Simulation summary

slab model of the orthorhombic Pca21 Hf0.5Zr0.5O2 (011) surface (free-standing, 8 cation layers), polarization along the c axis, alternating Hf/Zr layers, coverage of 3 NH3 per 37 Å² on each surface / r2SCAN+rVV10 (remark: not checked against measurements) / mean bond length of NH2 bound to 1 cation (at the polarization's negative face) 2.21 Å / mean Bader charge of NH2 bound to 1 cation (at the polarization's negative face) -0.64 e / mean bond length of NH3 bound to 1 cation (at the polarization's negative face) 2.35 Å / mean Bader charge of NH3 bound to 1 cation (at the polarization's negative face) 0.04 e / mean bond length of O bound to 2 cations (at the polarization's negative face) 2.05 Å / mean Bader charge of O bound to 2 cations (at the polarization's negative face) -1.29 e